{"formula": "NaBiCl4", "sg": "C2/m, monoclinic", "case": "nanosheet, 1L nanosheet", "xc": "r2SCAN", "ionization energy [eV]": 7.88}
{"formula": "TaN", "sg": "P63/mmc", "case": "(10-10) surface, 5.1 Å film", "xc": "AM05", "density of states within about 0.2 eV of the Fermi energy [states/eV per atom]": 0.530}
{"formula": "Pb3C2Ge", "sg": "P3m1, trigonal", "case": "point defect B_{C} (site 2 of 2), B doping level: 12.5%", "xc": "PBE", "density of states within about 0.4 eV of the Fermi energy [states/eV per atom]": 0.229}
{"formula": "ordered Mg0.25Zn0.75O", "sg": "P3m1, trigonal", "case": "neutral point defect Mg_{i}, pure-element reservoirs, 32-atom supercell", "xc": "PBEsol", "remark": "doubtful: the cell, or its vacuum, may be too small for this result", "formation energy [eV]": 1.63}